Calculated properties

CuPt-type GaInP₂ by r²SCAN → lowest zone-center optical phonon frequency (negative if imaginary) 65.32 cm⁻¹
tetradymite-type Sb₂SeTe₂ (R3̄m) by PBE+D3(BJ) → lowest zone-center optical phonon frequency (negative if imaginary) 49.43 cm⁻¹